Simulation summary

Calculations on TaSi4C5 (P3m1, trigonal) with PET-OMat-S (machine-learned potential) yield a G_VRH of 124.7 GPa, a VRH-averaged elastic modulus E of 310.1 GPa, an elastic constant C11 of 420.4 GPa, an elastic constant C12 of 98.40 GPa, an elastic constant C13 of 77.65 GPa and an elastic constant C33 of 468.4 GPa. With MACE-MPA-0 (machine-learned potential), we obtain for Sr2PVO6 (P4/mmm) a G_VRH of 83.01 GPa, a VRH-averaged elastic modulus E of 207.7 GPa, an elastic constant C11 of 227.7 GPa, an elastic constant C12 of 100.7 GPa, an elastic constant C13 of 91.15 GPa and an elastic constant C33 of 228.5 GPa. Calculations on zinc-blende GaAs (F-43m) with GGA-PBE yield a G_VRH of 39.58 GPa, a VRH-averaged elastic modulus E of 97.91 GPa, an elastic constant C11 of 99.32 GPa, an elastic constant C12 of 43.35 GPa, an elastic constant C44 of 49.93 GPa and a Poisson's ratio (Voigt–Reuss–Hill average) of 0.237. Experimentally, it has a shear modulus of 46.6 GPa, a Young's modulus of 119 GPa (single crystal), a C11 of 118.8 GPa (single crystal, 293 K, ultrasonic), a C12 of 53.2 GPa (zincblende, single crystal, pure), a C44 of 59.4 GPa (zincblende, single crystal, pure) and a Poisson's ratio of 0.24. Calculations on SnSi7 (I-42m) with r²SCAN yield a G_VRH of 60.77 GPa, a VRH-averaged elastic modulus E of 148.1 GPa, an elastic constant C11 of 149.7 GPa, an elastic constant C12 of 56.71 GPa and an elastic constant C13 of 57.08 GPa.